Q: What does r²SCAN give for Zn substituted at the Mo position in non-crystalline Mo₂C (mean over sites) (remark: not checked against measurements; a learned potential made the glass; sites were chosen for an easy hop of the host's atom)?
A: The energy gained on bringing a Mo vacancy from far away to a neighbouring site is 0.24 eV.